[ωB97M-V/C-PCM//B3LYP-D4] attack by H2O2, with retention of its O–O bond, that ruptures the Sn–O bond of a Sn(OH)3-OSn(OH)3 cluster representing SnO2 in aqueous medium, 3 extra explicit H2O, [etchant] = 1 M, incoming ligand coordinates to the metal first (remark: this method missed its lab check; includes the metal's uptake of water; the metal may hold too few waters; forms with a further bridge, which can be much lower, were left out): free energy of the third transition state (Sn-O bond breaking) with respect to the isolated reactants at 25 °C = -48.2 kJ/mol, free energy of the product complex with respect to the isolated reactants at 25 °C = -49.1 kJ/mol
[HSE06 on r2SCAN geometries] additional germanium atom in the amorphous La2O3 matrix, defect charge +4, EF at mid-gap, mean over cells (lowest-energy site in each) (remark: not checked against measurements; a learned potential made the glass; the glass settled further in some cells; this method may prefer other sites): solution energy with a gas-phase Ge atom as reference = -4.81 eV
[transition-state theory on r2SCAN+rVV10] Na2Si2O5 glass, reaction Si-O + HF → Si-F + H-O of one molecule with one Si-O bond, attack on Si bonded to 4 O, cleaving one typical 1.64 Å bond to O that bridges 2 Si at 130° (remark: not checked against measurements; a learned potential made the glass; other bonds change too; the highest of 2 saddles; includes the molecule's move from another atom, where it may react more easily; no tunnelling or back reaction): lg A at 25 °C (prefactor A in s⁻¹, incl. ZPVE contribution) = 12.4, lg A at 400 °C (prefactor A in s⁻¹, incl. ZPVE contribution) = 12.8, lg A at 900 °C (prefactor A in s⁻¹, incl. ZPVE contribution) = 13.0
[r2SCAN with HSE06 band edges] Al8SbAs7 (F-43m), Nb_Al center, ordered alloy, 16e site, 4 As neighbours at a mean 2.48 Å (remark: such peaks were too low in GaN): luminescence band maximum for radiative capture of an electron by the defect with charge +1 = 1.04 eV
[r2SCAN+rVV10] bare copper (110) substrate, band of the rock of CH3 bonded to Si (the higher in wavenumber of 2 such; 3 modes per cell) at the reacting site after the step SiMe3(NMe2) → SiMe3* + NMe2*, supercell cross-section 1.1 nm² (remark: such values missed their lab check in r2SCAN+rVV10; the product may have lower forms): intensity-weighted band centre (harmonic) = 822 cm-1, harmonic wavenumber ν̃ of the deuterated analogue (D instead of H) = 674 cm-1
[r2SCAN meta-GGA] Si substituting for Al at the coincidence interface of NiAl(110) with N-terminated wurtzite AlN(000-1), most stable site, one solute atom per 0.93 nm², matched at 8:11 surface cells, rotated by 12.4°, AlN strained by 3.7% and -2.7% (remark: an idealized interface, with no sites tried inside the AlN): closest Si-Ni separation at the solute atom = 2.26 Å, closest Si-Al separation at the solute atom = 2.57 Å, Si solute charge from Bader analysis = -0.14 e, V_Vor(Si solute) = 12.9 Å^3
[r2SCAN meta-GGA] Al7BN8 (Cm), vanadium substituting for B, ordered alloy: Q_Bader(V), q = +2 = 2.04 e, Q_Bader(V), q = +1 = 1.90 e, Q_Bader(V), q = 0 = 1.69 e, Q_Bader(V), q = -1 = 1.37 e
[LC-ωPBE-D3(BJ)/SMD//B3LYP-D4 with no outer waters and a literature proton hydration energy] aqueous-phase deprotonation step [Hg(C2O4)(H2O)3] → [Hg(C2O4)(OH)(H2O)]⁻ + H2O + H⁺, ligand, in any protonation state: oxalate (remark: the same calculation in ωB97M-V/SMD missed its lab check; the method's mean absolute error on like measurements is 4.1 log units): dissociation constant (pKa, 25 °C) = 1.5